Simulation summary

Calculations on C interstitial (C_i) near the interface, nitrided SiO2 on 4H-SiC polar faces (2.2 Å into the amorphous SiO2 from interface 2, the C face, (000-1), of 4H-SiC against nitrided SiO2, bonded to 1 O + 1 Si at charge +2, bonded to 1 O + 2 Si at charge -2) with HSE06 (remark: one site in one model; includes a wider rearrangement of the stack; not converged with the cell's size; this method missed its lab check) yield an E_t − E_v (+2/0), 4H-SiC of 0.99 eV, an E_C − E(+2/0) for 4H-SiC of 2.15 eV, a defect level (+2/0) above E_V of a-SiO2 of 3.27 eV and a (+2/0) charge transition level below the CBM of amorphous SiO2 of 4.20 eV.
With r²SCAN, we obtain for a near-interfacial C_i defect in the Al2O3-on-4H-SiC(0001) structure (1.0 Å into the amorphous Al2O3 from interface 1, the Si face, (0001), of 4H-SiC against Al2O3, bonded to 1 O + 1 Si at charge +2, bonded to 1 Al + 1 H + 1 O + 1 Si at charge -2) (remark: one site in one model; includes a wider rearrangement of the stack; the same calculation in HSE06 missed its lab check) an E_t − E_v (+2/+1), 4H-SiC of 0.63 eV and an E_t − E_v (+1/0), 4H-SiC of 1.26 eV.